When GaN (P6_3mc, #186) (WZ, [10-10] tension, other σij = 0) is calculated with r2SCAN, the lateral strain ε_lat normal to the plane containing the load axis and [-12-10] at 15% longitudinal tensile strain is -2.9 %, the lateral strain ε_lat normal to the plane containing the load axis and [-12-10] at 17.5% longitudinal tensile strain is -3.2 %, the lateral strain ε_lat normal to the plane containing the load axis and [-12-10] at 20% longitudinal tensile strain is -3.3 % and the lateral strain ε_lat normal to the plane containing the load axis and [-12-10] at 22.5% longitudinal tensile strain is -1.0 %.
We ran r2SCAN+rVV10 on benzotriazole adsorbed on bare β-Mo2N(001) (intact molecule, surface coverage 0.69 nm^-2) (remark: the surface is metastable, as it has a lower form) and found that its shortest bond from adsorbate C to surface Mo is 2.27 Å, its shortest bond from adsorbate N to surface Mo is 2.17 Å, its maximum adsorption-induced N–N bond length change is 0.153 Å, its maximum adsorption-induced C–N bond length change is 0.078 Å and its maximum adsorption-induced C–C bond length change is 0.066 Å.
We ran rev-vdW-DF2 on the reaction Al(iPr-amd)Cl* → Al(iPr-amd)* + Cl* on Al/Ni-terminated NiAl(110) (iPr-amd: N,N'-diisopropylacetamidinate) and found that its TS Al···Cl distance (bond cleavage) is 4.23 Å, its TS imaginary mode frequency with a frozen slab (absolute value) is 10 cm-1, its net atomic Bader charges summed over the adsorbate in the transition state is 0.19 e and its ZPE difference between transition state and initial state is -0.01 eV.
When a Hf atom (in C6H18HfN3; bonded to 3 N, and to O of the surface) of the adsorbed product of the step O-H* + Hf(NMe2)4 → O-Hf(NMe2)3* + HNMe2 on Si0.5Ge0.5(100) with OH and H coadsorbed at the Si and Ge sites, respectively, of every dimer, on alternate sides of the row (at a coverage of 0.82/nm²) is calculated with HSE06 ΔSCF on r2SCAN+rVV10 geometries (remark: its lab check passed, but had no case like this; one random arrangement of the alloy; its calibration, in a metal, may not carry over; the product may have lower forms; less sure for a transition metal in a compound), the Hf 4f7/2 core-level binding energy (CLBE, from the surface's pre-adsorption vacuum level, aligned to one measured peak) is 19.73 eV.
When the aqueous cleavage of the Si-O bond of Si(OH)-O at a bridgehead of the cage Si(OSiH2O)3SiH (a cluster model of SiO2) by H3PO4 (extra explicit waters: 3, etchant: 1 M, mechanism: associative) is calculated with B3LYP-D4/C-PCM (remark: this method missed its lab check), the ΔG at 25 °C from the lower to the upper of the two points defining the ωB97M-V barrier is 67.4 kJ mol⁻¹.
When OH adsorbed on bare Al(111) (coverage 0.91 per nm², intact) is calculated with rev-vdW-DF2, the shortest bond from adsorbate O to surface Al is 2.06 Å.
When C on B's site in zinc-blende BP (F-43m) (neutral, 1 unpaired electron, 1e20 defects/cm³) is calculated with HSE06 (partly with r2SCAN force constants) + T-matrix and Boltzmann transport (remark: the same calculation in r2SCAN missed its lab check; leaves out scattering by the defect's spin or reorientation; from a small supercell, whose images affect the defect strongly), the lattice thermal conductivity κL at 300 K for a boundary mean free path of 20 nm is 34.0 W/(m·K), the lattice thermal conductivity κL at 300 K for a boundary mean free path of 100 nm is 103 W/(m·K) and the lattice thermal conductivity κL at 300 K for a boundary mean free path of 1000 nm is 261 W/(m·K).
When chd adsorbed on Si-terminated C54-TiSi2(111) (chd: 1,3-cyclohexadiene) is calculated with detailed balance with unit sticking on r2SCAN+rVV10//rev-vdW-DF2 (remark: the same calculation in rev-vdW-DF2 missed its lab check on binding energies), the log10 of the desorption rate constant in s⁻¹ at 200 °C is 9.3, the log10 of the desorption rate constant in s⁻¹ at 300 °C is 10.8 and the log10 of the desorption rate constant in s⁻¹ at 400 °C is 11.9.
We ran B2GP-PLYP-D3(BJ)//ωB97X-D3(BJ) on gas-phase negative ion formation via e⁻ + IrI4 → IrI3⁻ + I (remark: not checked against measurements; a ground state's spin is unsure) and found that its thermodynamic threshold energy at 0 K is -1.22 eV.
When an S atom (bonded to 4 Mo of the surface) of reacted SF6 (split into S (on Mo) and 6 × F (on Mo)) on bare Mo(110) slab (at a coverage of 0.89/nm²) is calculated with RPBE ΔSCF on r2SCAN+rVV10 geometries (remark: not checked against measurements; other products may be lower), the ΔBE(S 2p3/2) vs. S bonded to 6 F in gas-phase SF6, after adding the work function Φ of the adsorbate-free surface is -13.48 eV.
When an N atom (in C2H6N; bonded to 2 C, and to C of the surface) of reacted Sn(NMe2)4 (split into C7H21N3Sn (with CH3 from the slab, with no bond to the surface) and C2H6N (on Si)) on (101) surface of α-cristobalite SiO2 with Si-CH3 groups at a coverage of 4.9 nm⁻² (at a coverage of 0.61/nm²) is calculated with r2SCAN+rVV10 (remark: other products may be lower), the N-C bond distance is 1.46 Å, the d(N–C_surf) is 1.46 Å and the z coordinate relative to the highest non-hydrogen atom of the slab without adsorbate is 3.3 Å.
We ran harmonic transition-state theory on r2SCAN+rVV10//rev-vdW-DF2 on *AlHCl → *AlCl + *H on Al3Ta(110) (Al-terminated) (remark: the same calculation in rev-vdW-DF2 missed its lab check on barriers) and found that its log10 of the forward rate constant in s⁻¹ at 200 °C is 5.5, its log10 of the forward rate constant in s⁻¹ at 300 °C is 6.9 and its log10 of the forward rate constant in s⁻¹ at 400 °C is 7.9.
When the reaction Hf* + 4 F* + Zn(C2H5)2(g) → Hf vacancy + HfF3(C2H5)(g) + ZnF(C2H5)(g) at a top Hf atom (originally bonded to 5 F and 1 O) on amorphous HfO2 surface with an F coverage of 6.7 nm⁻² (1.19 nm² surface cell) is calculated with ωB97M-V//r2SCAN+rVV10 (remark: r2SCAN+rVV10 missed its lab check on which materials etch; one patch of a glass that a learned potential made; the surface is metastable, as it has a lower form), the overall reaction energy, normalized per atom removed is 5.53 eV.
We ran TASK on r2SCAN+rVV10 geometries on Te-site-doped 2H-MoTe2 (P63/mmc) with an atomic ratio P/(Te + P) of 2.08% (5.4×10²⁰ cm⁻³) (bulk layered host at its undoped r2SCAN+rVV10 lattice constants, regularly spaced neutral dopants, without spin-orbit effects) (remark: not checked against measurements; its carriers are neither clearly free nor bound) and found that its magnetic moment per dopant atom is 0.94 Bohr magnetons, its site-projected magnetic moment of P is 0.17 Bohr magnetons and its magnetic moment on the neighbours of P is 0.23 Bohr magnetons.
When an O atom (bonded to 1 In and 3 Zn; 3.65 Å from the defect) at interstitial H (charge -1; as a hydroxyl; nearest metals Zn at 2.3 Å, Zn at 2.3 Å, In at 2.5 Å, Zn at 2.6 Å and Zn at 2.6 Å) in amorphous In-Zn-O with In:Zn = 1:5 is calculated with r2SCAN (remark: such values missed their lab check; a learned potential made the glass; it may ionize in a larger cell; metals trap two of the electrons, and in HSE06 such forms are almost never as stable as charge +1; includes a lasting rearrangement of the glass), the oxygen-17 quadrupolar coupling C_Q is -2.51 MHz and the electric-field-gradient (EFG) asymmetry η is 0.76.
We ran r2SCAN on r2SCAN+rVV10 geometries on a surface Ru atom (bonded to 6 Al and 4 Ru, and to I of the adsorbate; 0.1 Å above the adsorbate-free surface's top heavy atom; one of 5 alike) beside reacted SiI4 (split into ISi (on Ru) and 3 × I (on Ru)) on clean RuAl(110) (at a coverage of 1.00/nm²) (remark: other products may be lower) and found that its Q_Bader of Ru (ground state) is -1.63 e, its Bader charge on Ru in the core-hole state, including the charge of the hole is -1.50 e and its spread of initial-state Ru 3d5/2 binding-energy shifts over like sites (maximum minus minimum) is 0.12 eV.
When migration of the carbon interstitial in Si (path: the lowest for long-range travel, charge 0) is calculated with r2SCAN (remark: this method missed its lab check), the ΔP_min, lowest principal value of the transition-state elastic dipole tensor less the orientational average of the ground-state one (P > 0 for expansion) is -12.7 eV, the intermediate principal value of the saddle-point elastic dipole tensor relative to the orientation-averaged ground state (positive = expansive) is -0.2 eV and the maximum eigenvalue of the elastic dipole difference P_saddle − ⟨Pgs⟩, with ⟨ ⟩ the average over orientations (positive = expansive) is 4.1 eV.
We ran scalar-relativistic ωB97M-V on an isolated pair of neutral B and Pb atoms (lowest electronic state found, relative to the separate atoms) (remark: not checked against measurements) and found that its pair potential V(r) at r = 0.5 Å is 693.3 eV, its pair potential V(r) at r = 0.6 Å is 398.8 eV and its pair potential V(r) at r = 0.7 Å is 234.9 eV.
We ran ωB97M-V//ωB97X-D3(BJ) on the gas-phase ion-pair formation e⁻ + nBu → CH3CH2CH2CH⁺ (rearranged) + H⁻ + e⁻ (parent molecule: butyl radical) (remark: not checked against measurements) and found that its thermodynamic threshold energy at 0 K is 9.93 eV.
When HI* on Si-terminated CoSi2(111) is calculated with rev-vdW-DF2 (remark: this method missed its lab check; some starts fell apart, so it may be short-lived), the ΔE_ads (negative for stable adsorption) is -0.30 eV.
We ran r2SCAN with spin–orbit coupling on BaNb7O9 (P4/mmm) (r2SCAN structure) and found that its average Fermi velocity is 4.76 ×10⁵ m/s.
When an O atom (bonded to 1 Ga and 3 Zn at 1.87 to 2.01 Å) in amorphous Ga-Zn-O with Ga:Zn = 1:2 (no defects, quench #2) is calculated with HSE06 on r2SCAN geometries (remark: such values missed their lab check; a learned potential made the glass), the oxygen-17 quadrupolar coupling C_Q is 1.39 MHz.
We ran TASK on an O vacancy near the interface in HfO2/SiO2/Si(001) (0.1 Å into the amorphous SiO2 from interface 2, the first interface of SiO2 with HfO2, at a site bonded to 2 Hf + 1 Si) (remark: one site in one model; shallow levels aren't counted) and found that its most stable defect charge state with the Fermi energy at the top of the silicon valence band is 2 e and its q at EF = E_CBM of Si is 0.00 e.
We ran CCSD(T)//PBE0-D3(BJ) on the gas-phase reaction Ge(NMe2)4 + NH3 → Ge(NH2)(NMe2)3 + HNMe2 (remark: not checked against measurements) and found that its ΔH_298K for the reaction is 6.1 kJ mol⁻¹.